crystal	case	functional	remark	average ΔE of reaction over the coverage range from zero to the present coverage [eV]
initially bare TiN(100), after adsorbing 8.4 F per nm²	reaction HF(g) → F(surface) + 1/2 H2(g), 0.71 nm² cell	rev-vdW-DF2//r2SCAN+rVV10	not checked against measurements	-1.35